First-principles data

| formula | symmetry | system | functional | Hill-averaged shear modulus GH [GPa] | Young's modulus (Voigt–Reuss–Hill average) [GPa] | C11 [GPa] | C12 [GPa] | C13 [GPa] | C33 [GPa] |
|---|---|---|---|---|---|---|---|---|---|
| W2GaC | R3m | on the lattice of Nb2GaC | PET-OMAD-S (machine-learned potential) | 72.05 | 183.1 | 226.8 | 72.65 | 90.14 | 240.9 |